Task: estimate the r2SCAN result for cubic Ti₃InN (Pm-3m) (ISPIN = 1).
Answer: calculated energy band gap 0.00 eV

Q: What does HSE06 give for rhombohedral MgZnTe₂ (R3m)?
A: The calculated energy band gap is 2.46 eV.

Task: estimate the r2SCAN result for monoclinic Nb₄CN₂ (P2/m).
Answer: calculated energy band gap 0.00 eV

Q: What does HSE06 give for Be5Si2N6 (Pmm2)?
A: The calculated energy band gap is 4.34 eV.